MoTa2W6Nb3 (Immm), at a pressure of 3 GPa by r²SCAN => longest Nb–neighbour distance in the first coordination sphere 3.226 Å, ΔV/V0 -1.124 %
AlCr7 (I4/mmm) by SevenNet-0 (machine-learned potential) => lowest q = 0 optical phonon frequency ν_opt (minus sign if imaginary) 76.41 cm-1
Pd2LaBaP2 (P-3m1), biaxially strained by -2.4% in the (0001) plane by r²SCAN => mean density of states in a window of roughly ±0.2 eV centred on EF 0.249 states/eV per atom, energy relative to the unstrained structure 18.50 meV/atom, ⟨σ∥⟩ (tension positive) -5.513 GPa
ordered Si0.5Sn0.5 (P6_3mc), +3% (0001) biaxial strain, out-of-plane dimension fixed by B3PW91 => theoretical lowest direct bandgap 0.759 eV
Pt2Sn2TiSe10 (C2/m), at a pressure of 6 GPa by rev-vdW-DF2 => volume 20.9 Å³/atom
Ni6Pt5PdRu2Mn2 (Fmm2) by BEEF-vdW => theoretical energy band gap 0.00 eV
Cd3Mg2Se4Te (Imm2) by GW (G0W0@HSE06) => theoretical lowest direct bandgap 2.147 eV
CuCrNb4B4 (P4/m) by r²SCAN => B0 259 GPa
TaCu (Pm-3m) by MS2 => mean density of states in a window of roughly ±0.2 eV centred on EF 0.424 states/eV per atom
RuNiCu (Imm2) by optB88-vdW => mean density of states in a window of roughly ±0.2 eV centred on EF 1.574 states/eV per atom, mean magnitude of the group velocity on the Fermi surface 1.981 10⁵ m/s
Ru2Mo2Si3Ge (P4mm) by r²SCAN => volume 13.4 Å³/atom
Ni4VHf3 (P4/mmm) by r²SCAN => mean density of states in a window of roughly ±0.2 eV centred on EF 0.794 states/eV per atom, electron spin polarization in an energy window around EF -0.74 %, largest atomic spin magnetic moment 1.695 μB
CsBaHgBi (F-43m), on the lattice of RbBaHgBi by r²SCAN => directionally averaged hole effective mass (harmonic mean) 0.269 m_0
Cu3Eu3Sb4 (I-43d) by PBE+U => net magnetization 0.00 μB/atom
ZrS2I2 (P-1), +1.5% (001) biaxial strain, out-of-plane dimension fixed by SevenNet-0+D3(BJ) (machine-learned potential) => energy relative to the unstrained structure 2.459 meV/atom, ⟨σ∥⟩ (tension positive) 0.867 GPa
C18H24N2O4 (P-1), at a pressure of 1 GPa by rVV10 (remark: doubtful: the cell isn't fully relaxed) => theoretical energy band gap 0.95 eV
CCl4 (I-42m) by GW (G0W0@HSE06) => strong-absorption onset (α = 10 μm⁻¹) 10.03 eV, reflectance R at λ = 589 nm 5.092 %, n at 589 nm 1.583, absorption index k at 589 nm 0.000, n at 193 nm 1.688, absorption index k at 193 nm 0.000
AlGa2PTe3 (Cm) by M06-2X (remark: doubtful) => theoretical lowest direct bandgap 3.035 eV
Al3Cu4PtRu2 (P3m1), with the lattice vectors of Co2PtCu4Al3 by BEEF-vdW => mean density of states in a window of roughly ±0.2 eV centred on EF 0.734 states/eV per atom
Ga3Au3Se4Te2, sheet by r²SCAN => formation energy per atom -0.27 eV atom⁻¹
Cu4Pt5Mo (P4/mmm) by r²SCAN => cell length a 2.765 Å, unit-cell parameter c 18.10 Å, D_calc 15.90 g/cm^3, mean nearest-neighbour (NN) spacing 2.650 Å, distance from molybdenum to the closest atom in its first coordination shell 2.739 Å, longest Mo–neighbour distance in the first coordination sphere 2.765 Å
Ga5Cu3Ru (I-4m2), at a pressure of 10 GPa by r²SCAN => cell length a 3.827 Å, unit-cell parameter c 17.70 Å, D_calc 8.205 g/cm^3, mean nearest-neighbour (NN) spacing 2.369 Å, distance from gallium to the closest atom in its first coordination shell 2.336 Å, longest Ga–neighbour distance in the first coordination sphere 3.034 Å
InBi3S6 (R3m) by r2SCAN+D3(BJ) => theoretical energy band gap 1.19 eV
In6GaAs6Sb (R3m) by r²SCAN => cell length a 4.323 Å, unit-cell parameter c 74.33 Å, D_calc 5.508 g/cm^3, mean nearest-neighbour (NN) spacing 2.635 Å, distance from indium to the closest atom in its first coordination shell 2.629 Å, longest In–neighbour distance in the first coordination sphere 2.746 Å